Simulation summary

LaMnNiSi₂ [I4̄m2] | r2SCAN | absorption of a small sphere in water (400 to 700 nm): 15 μm²/μm³ | absorption of a small sphere in water (700 to 1350 nm): 6.4 μm²/μm³
MnWO3F2 [Cmcm] | r2SCAN+U | electrons per atom (filled shells, F 2p): 5.7 | band centre from the valence band top (filled shells, F 2p): -4.46 eV
BaPdGaSn [R3m] | r2SCAN | states at the Fermi level: 0.53 per eV per atom
Ho₄RhCd [F4̄3m] | r2SCAN | permittivity at 633 nm (ε1): 2.8 | permittivity at 633 nm (ε2): 19
La₈Ir₅Pt [I4̄] | r2SCAN | electrons per atom (filled shells, La 5d): 2.1 | band centre from the Fermi level (filled shells, La 5d): -2.48 eV | electrons per atom (filled shells, La 4f): 0.2 | band centre from the Fermi level (filled shells, La 4f): -2.06 eV | electrons per atom (filled shells, Ir 5d): 8.1 | band centre from the Fermi level (filled shells, Ir 5d): -2.27 eV
RaCl2·2H2O [P21/c] | r2SCAN | energy above hull: 0.0 meV/atom | cohesive energy: 3.79 eV/atom | density: 4.00 g/cm³ | formation energy with spin-orbit coupling: -1.667 eV/atom [experiment: RaCl2(H2O)2 (phase not stated): formation enthalpy -1464 kJ/mol (298 K)]
LaMgZn₂Ga₂ [P3̄m1] | r2SCAN | unscreened plasma energy of free electrons: 4.46 eV | least unscreened plasma energy over polarisations: 4.38 eV | lowest plasmon: 13.15 eV | sunlight absorbed by an opaque piece: 41 % | daylight through a 10 nm film: 17 % | width of hyperbolic range: 0.00 eV
Tl₂WOCl₅ [I4mm] | r2SCAN+U+rVV10 | electrons per atom (filled shells, O 2p): 4.5 | band centre from the valence band top (filled shells, O 2p): -3.74 eV | electrons per atom (filled shells, Cl 3p): 5.4 | band centre from the valence band top (filled shells, Cl 3p): -2.48 eV